Compound & Space group & Case & Functional & Remark & Result \\
\hline
NbAl$_3$ & I4/mmm & D0₂₂ structure, uniaxial strain (not stress) normal to (100), lateral lattice constrained & r²SCAN & - & small-strain constrained modulus 266 GPa \\
substitutional defect (NH$_3$)_Se in an unsupported 2H-WSe$_2$ monolayer & - & - & HSE06 & the same atoms are lower as another defect; not checked against measurements & formation energy when neutral (from N2 gas, H2 gas and solid Se) 2.04 eV \\
bare Ag(111) & - & ordered monolayer of the alkyne C6H10 (R-C≡CH → RCC* + ½ H2, R = butyl), 5.56 molecules per nm², 2 per cell & rev-vdW-DF2 & this kind of calculation missed its lab check; such changes were mostly too negative & overlayer-induced change in work function ΔW -1.76 eV \\
BiSbTe3 & P2/m & Si on Bi's site, an ordered alloy & DD-RSH-CAM + a hydrogenic model with r2SCAN's band mass & an unsure finite-size correction; spin-orbit coupling matters here, and is left out; this method missed its lab check & (0/-) defect level above the top of the valence band 0.00 eV; (0/-) defect level below the bottom of the conduction band 0.47 eV \\
CdS & P6$_3$mc & wurtzite phase, under pure shear stress on the (0001) plane in the [2$\bar{1}$$\bar{1}$0] direction & r²SCAN & - & minimum eigenvalue of the acoustic tensor at 24.5% shear strain 3.2 GPa \\
substitutional Si on an Hf site near the amorphous HfO$_2$/amorphous SiO$_2$ interface & - & 0.3 Å into the amorphous HfO2 from interface 2, at a site bonded to 7 O, Fermi level at the VBM of amorphous HfO2, against Si and hcp Hf & r²SCAN & one site in one model; not converged with the cell's size; not checked against measurements & E$_f$ (q = +2) 2.73 eV; E$_f$ (q = +1) 3.21 eV; E$_f$ (q = 0) 3.12 eV; E$_f$ (q = -1) 7.57 eV \\
clean (10$\bar{1}$0) facet of wurtzite-structure ZnO & - & ligand transfer O* + WOF4 → O-WOF3* + F*, which hands F to a top Zn atom (originally bonded to 3 O), simulation cell with a 1.34 nm² cross-section parallel to the surface & ωB97M-V//r2SCAN+rVV10 & not checked against measurements & binding energy of the reactant on the surface before reaction (negative if bound) -2.56 eV; ΔE$_{rxn}$ (separated reactants → product) -2.27 eV; ΔE (separated reactants → product, best site) -2.35 eV \\
3C-SiC & - & Mg-on-Si substitution (MgSi), 3C polytype, charge +1, spin 3/2, about Td symmetry, nucleus: Si with 4 C at 1.88 Å, 4.61 Å from the atom with the most spin, mean of 12 alike & HSE06 & the isotropic part lacks core polarization & ²⁹Si isotropic hyperfine coupling constant 0.04 MHz; anisotropic part b of the silicon-29 hyperfine interaction (where A∥ = a + 2b) -0.42 MHz \\
CHCCCHCHO adsorbed on Ir(100) & - & - & r2SCAN+rVV10//rev-vdW-DF2 & the same calculation in rev-vdW-DF2 missed its lab check & E$_{form}$ (ref. CH$_4$(g), H$_2$O(g), H$_2$(g)) 5.53 eV \\
HF + SiF$_3$(PH$_2$) → SiF$_4$ + PH$_3$ (in water) & - & purely implicit solvation in pure water, undissociated molecules at 1 M & ωB97M-V/SMD//B3LYP-D4 & checked against only a few measurements; the continuum hydrates HF too weakly & G(products) − G(reactants) at 25 °C -102.2 kJ/mol; reaction electronic energy -96.7 kJ/mol \\
In$_2$O$_3$:Zr (Ia-3, [Zr] = 4.8×10²⁰ cm⁻³, 1.56% of In sites) & - & dopants: neutral and periodic, site neighbors: 6 O, lattice: undoped r2SCAN, site symmetry: 2, SOC: off & TASK on r2SCAN geometries & not checked against measurements; another form is close in energy, and other methods may prefer it & number of conduction-band electrons per donor 1 \\
W on an Al site at the metastable structure of the coincident-site interface of RuAl(110) with α-quartz SiO$_2$(0001) (O termination) & - & 1 solute per 1.26 nm², 10:6 surface unit cell match, twist angle 0°, SiO$_2$ strain 1.1% and -1% & r²SCAN & not checked against measurements; an idealized interface, with no sites tried inside the SiO2; the partner has distorted; the clean interface may be only metastable; may not be fully relaxed; the host has moments that may be an artifact; the interface was relaxed in a higher electronic state; the conductor would break within itself first; the fracture surfaces are metastable; the bare oxygen-rich face may have a lower form & free-surface segregation energy from a substitutional site in bulk RuAl (negative if bound), solute on the RuAl fracture surface 0.49 eV \\
scandium-doped HfO$_2$ in the polar Pca2_1 phase, Sc on 6.25% of cation sites with compensating V_O on 1.56% of O sites & - & (001) thin film, in-plane biaxial strain -1%, one Hf$_{30}$Sc$_2$O$_{63}$ quasirandom supercell, homogeneous ferroelectric switching along the polar/spacer layer-exchange path & HSE06 on r2SCAN+rVV10 geometries & not checked against measurements & ΔE$_{sw}$ (switching barrier) 66.7 meV per formula unit \\
an extra O atom in amorphous Ni50Zr50 & - & in one cell, at the most stable site, with nearby atoms Zr 2.09, Zr 2.13, Zr 2.13, Zr 2.14 Å away & r²SCAN & a learned potential made the glass & ω$_{min}$ of the three O vibrational modes in the frozen-host approximation 367 1/cm; O local vibrational mode (LVM) frequency (middle of three, fixed host) 408 1/cm; highest of the three local vibrational mode (LVM) frequencies of O in the frozen host 459 1/cm \\
bare bixbyite In$_2$O$_3$(111) surface & - & ligand transfer O* + CF4 → O-CF3* + F*, which hands F to a top In atom (originally bonded to 5 O), simulation cell with a 1.78 nm² cross-section parallel to the surface & ωB97M-V//r2SCAN+rVV10 & not checked against measurements; the ligand ends on another atom & energy barrier from the adsorbed state 2.73 eV; transition-state energy relative to the separated reactants 2.38 eV; reverse barrier 4.43 eV; overall barrier (largest rise from any state to a later one) 2.73 eV \\
the aqueous reaction CH3C(O)OOH + SiF(OH)2(GeH3) → CH3COOH + SiF(OH)2(OGeH3) & - & undissociated molecules at 1 mol/L in pure water, no explicit solvent & LC-ωPBE-D3(BJ)/SMD//B3LYP-D4 & checked against only a few measurements & G(products) − G(reactants) at 25 °C -469.0 kJ/mol \\